DFT results

The band of the symmetric As-H stretch of AsH2 bonded to Ge (one mode per cell) at the reacting site after the step AsH3(g) → AsH2* + H* (at the two atoms of one dimer (bare Ge and bare Ge)) on clean Ge(001)-2×1 (2.6 nm² cell) was studied in rev-vdW-DF2 (remark: the product may have lower forms), where its mean length of the bonds involved in the stretch equals 1.543 Å. Within RPBE//rev-vdW-DF2, the reaction CH3CH2OH* → CH2CH2OH* + H* on Mo(110) precovered with 1.7 C6H6 per nm² (1.75 nm² cell) (remark: the clean surface's cell may differ in width) is found to have a change in apparent activation energy relative to the clean surface, both measured from the gas phase of 0.27 eV. A C atom (bonded to O and Ni, and to Cu of the surface; one of 3 alike) of intact adsorbed Ni(CO)4 on adsorbate-free Cu(111) (coverage 1.14 per nm²) was studied in PBEsol ΔSCF on r2SCAN+rVV10 geometries (remark: its lab check passed, but had no case like this), where its C 1s binding energy (referenced to the Fermi level, calibrated to one measured line) equals 286.11 eV. Within r²SCAN, an interfacial O-vacancy–NH complex at the orthorhombic HfO₂(100)/amorphous SiO₂ interface (0.3 Å into the orthorhombic HfO2 from interface 1) (remark: one site in one model; shallow levels aren't counted; the passivant doesn't stay bonded at the defect; includes a wider rearrangement of the stack; a more oxidized form may be more stable; its depth differs with its charge) is found to have a stable charge state with the Fermi level at the VBM of orthorhombic HfO₂ of 4 e and a lowest-formation-energy charge state at the CBM of orthorhombic HfO₂ of 0.00 e. the product complex of the gas-phase protolysis Rh(Me-amd)(CO)2 + N2H4 → Rh(NH2NH)(CO)2 + HMe-amd (singlet; HMe-amd: N,N'-dimethylacetamidine, Me-amd: N,N'-dimethylacetamidinate) was studied in r2SCAN-D4//ωB97X-D3(BJ) (remark: not checked against measurements), where its 298 K enthalpy referenced to the isolated reactants equals -32.9 kJ mol⁻¹. Within HSE, a C atom (bonded to 4 Si at 1.86 to 1.93 Å; 2.1 Å from the defect's centre; 6.3 Å into the 4H-SiC from the interface at the Si face (0001) of 4H-SiC) at a Si vacancy (charge -2; 5.8 Å into the 4H-SiC from the interface at the Si face (0001) of 4H-SiC) in a stack of 4H-SiC/SiO₂ heterostructure formed on the polar faces (remark: one small model of the interface) is found to have an IAO partial charge on C in the ground state of -1.12 e. B in an interstitial position (Bᵢ) in hexagonal VSi₂ (vanadium disilicide) (P6₂22) (under 1 bar each of B2H6 and H2, if no compound forms) was studied in r2SCAN+rVV10 on rescaled r2SCAN geometries (remark: not checked against measurements; beyond the dilute limit, so only a formal value), where its log₁₀ solubility of B (B/host atomic ratio) at 800 °C equals -0.9. the reaction Ni(tmeda)Cl2(g) + SiH4(g) → Ni(s) + tmeda(g) + SiCl2(g) + 2 H2(g) (tmeda: tetramethylethylenediamine) was studied in ωB97M(2) with measured sublimation enthalpies (remark: the same calculation in ωB97M-V missed its lab check), where its reaction enthalpy ΔH at T = 298 K equals 1.42 eV. Within r²SCAN, a Zn atom (bonded to 4 O at 1.94 to 2.04 Å) in a-Ga-Zn-O (cation ratio Ga:Zn = 2:1) (defect-free, quenched sample 4) (remark: such values missed their lab check; a learned potential made the glass) is found to have a nuclear quadrupole coupling constant C_Q of ⁶⁷Zn of -16.9 MHz and a quadrupolar asymmetry parameter ηQ of 0.59. Within HSE06-D3(BJ)//r2SCAN+rVV10, the etch step *Hf + *OH + HF(g) + NH3(g) → *Hf-F + H2O(g) + NH3(g) (HF turning OH into H2O, with NH3 as the proton's relay) on a-HfO₂ with 6.7 OH/nm² (1.19 nm² cell) (remark: not checked against measurements; one patch of a glass that a learned potential made) is found to have a co-adsorption energy of both molecules before reaction (negative if bound) of -1.49 eV, a ΔE (separated reactants → separated products) of 0.38 eV and an energy of the separated products relative to the separated reactants, at the most favourable site found of -0.72 eV. Within HSE, O interstitial close to the Si(110)/SiO₂ interface (1.7 Å into the Si from interface 1, bonded to 2 Si at charge 0, bonded to 2 Si at charge -2) (remark: one site in one model; its rebonding leaves an atom further out short of a bond; its depth differs with its charge; this method missed its lab check) is found to have an isotropic Si-29 hyperfine coupling constant of the atom with the largest spin density, charge state -1 of -273.1 MHz. Within DD-PBE0 on HSE06 geometries, a Ti atom occupying an Al lattice site adjacent to H in an interstitial position (Ti_Al–Hᵢ) in AlN (aluminium nitride) (charge -2, spin 1, about Cs symmetry, nucleus: Al with 4 N at 1.84 to 1.93 Å, 3.04 Å from the atom with the most spin, mean of 2 alike) is found to have a ²⁷Al CQ of -6.23 MHz and a spin density integrated over the atom's Voronoi cell of 0.028 electrons. Within PBEsol on HSE06 geometries, Ga on Hf's site next to Y on Zr's site in HfZrO4 (Pc) (polar orthorhombic phase, Hf and Zr in alternate (001) planes, charge -1, spin 1/2, about C1 symmetry, nucleus: Zr with 7 O at 2.00 to 2.30 Å, 3.15 Å from the atom with the most spin) (remark: this charge is never the stable one; the isotropic part is numerically unsure by about 3 MHz; the isotropic part lacks core polarization) is found to have an a_iso(⁹¹Zr) of 2.07 MHz. RuO₄ adsorbed on silicon (100)-(2×1) terminated with one F per dimer atom (coverage 0.85 per nm², reacted: split into RuO2 (on Si) and 2 × O (on Si), 2 Ru-O bonds opened) was studied in rev-vdW-DF2//r2SCAN+rVV10 (remark: not checked against measurements; other products may be lower), where its reaction energy for chemisorption from the gas, with reaction at the surface (negative = exothermic) equals -6.82 eV. Within harmonic transition-state theory on r2SCAN+rVV10//rev-vdW-DF2, the reaction CH3CH(CH3)OH* → CH3C(CH3)OH* + H* on Ir(111) precovered with 1.9 (EtCp) per nm² (1.61 nm² cell) (remark: the same calculation in rev-vdW-DF2 missed its lab check on clean surfaces' barriers; any barrier to entering the layer is left out; may be too fast, as any rise to the separated fragments isn't counted) is found to have a log10(reaction probability per collision from the gas) at 300 °C, site blocking by the layer ignored of -2.6. the reactant complex of the gas-phase abstraction Rh(MeCp)(chd) + H → Rh(cyclo[CH2CHCHCHCHCH])(MeCp) + H2 (doublet; chd: 1,3-cyclohexadiene) was studied in PBE0-D3(BJ)//ωB97X-D3(BJ) (remark: not checked against measurements), where its 298 K enthalpy referenced to the isolated reactants equals -106.6 kJ mol⁻¹. The 9 O atoms (those within 4 Å of the defect) at interstitial H (charge -1; as H on metal; nearest metals Zn at 1.6 Å, Zn at 1.7 Å, Zn at 2.4 Å, Zn at 2.5 Å and In at 3.1 Å) in a-In-Zn-O (cation ratio In:Zn = 1:5) was studied in r²SCAN (remark: not checked against measurements; a learned potential made the glass; usually not the lowest form at this charge; without the cell's charged background, about 0.2 eV higher per unit of positive charge), where its mean initial-state chemical shift in O 1s binding energy with respect to the same sites in the defect-free host equals -0.19 eV. Within PBEsol on rescaled r2SCAN geometries, cleavage along the (110) plane of tetragonal BaTiO₃ (barium metatitanate) (P4mm) (tetragonal perovskite structure, a cut that shares one atomic plane's atoms between the two sides, with O outermost on both sides) (remark: not checked against measurements; in r2SCAN the structure is unstable, or nearly so, even before it's strained; this cut was chosen for its relaxed work, and a flat one may break fewer bonds) is found to have an unrelaxed work of separation (both surfaces combined) of 4.16 J m-2 and an ideal cleavage strength (rigid separation, estimated at the opening where the r2SCAN stress peaks) of 28.3 GPa. An O atom (bonded to 1 Ga and 3 Zn; 3.79 Å from the defect) at an O vacancy holding one H (charge +1; as H on metal; the missing O was bonded to 1 Ga and 2 Zn; nearest metals Ga at 1.7 Å, Zn at 1.9 Å, Zn at 3.3 Å, Zn at 3.3 Å and Ga at 3.3 Å) in amorphous Ga-Zn oxide (Ga:Zn = 1:2) was studied in LAK on r2SCAN geometries (remark: such values missed their lab check; a learned potential made the glass), where its C_Q (e²qQ/h) of ¹⁷O equals -2.22 MHz. An O atom (bonded to 3 In; to 4 In without the defect; 3.40 Å from the defect) at an O vacancy (charge 0; the missing O was bonded to 3 In; nearest metals In at 1.8 Å, In at 2.0 Å, In at 2.6 Å, In at 3.5 Å and In at 3.8 Å) in amorphous In₂O₃ was studied in LAK on r2SCAN geometries (remark: such values missed their lab check; a learned potential made the glass; the structure isn't a minimum in HSE06), where its C_Q (e²qQ/h) of ¹⁷O equals 3.27 MHz. Within HSE06 at r2SCAN's lattice, a C atom occupying a Si lattice site adjacent to Cu in an interstitial position (C_Si–Cuᵢ) in alpha-quartz silicon(IV) oxide (P3₂21) (charge 0, C1 symmetry, local vibrational mode: the 3rd highest of 3, in a phonon gap) (remark: its lab check passed, but had no case like this) is found to have a vibrational frequency in the harmonic approximation of 964 cm⁻¹. A substitutional Ag impurity (AgC) in cubic C (carbon) (Fd-3m) (charge -1, spin 1, about C3v symmetry, nucleus: C with 4 C at 1.51 to 1.55 Å, 3.98 Å from the atom with the most spin, mean of 3 alike) was studied in r2SCAN on HSE06 geometries (remark: in a test radical the isotropic part was over 25% off the all-electron value), where its isotropic HFCC for ¹³C equals 13.5 MHz and its b(¹³C) (where A∥ = a + 2b) equals 1.48 MHz. Within ωB97X-D3(BJ), gaseous Pt(CO)2(NMe3)⁻ (doublet, in loosely held pieces, anion of: dicarbonyl(trimethylamine)platinum) is found to have a zero-point vibrational energy (ZPVE) of 3.703 eV. One Ar atom in a-TiSi₂O₆ (at one cell's lowest site, centred 3.23 Å from the nearest atom of the undisturbed glass, closest contact Ar to O 3.25 Å, at rest) was studied in r2SCAN+rVV10 (remark: a learned potential made the glass), where its harmonic wavenumber ν̃ of the highest-frequency guest mode in a rigid glass matrix equals 70 cm⁻¹, its 2nd highest guest harmonic frequency in the frozen-host approximation equals 50 cm⁻¹ and its 3rd highest guest harmonic frequency in the frozen-host approximation equals 50 cm⁻¹.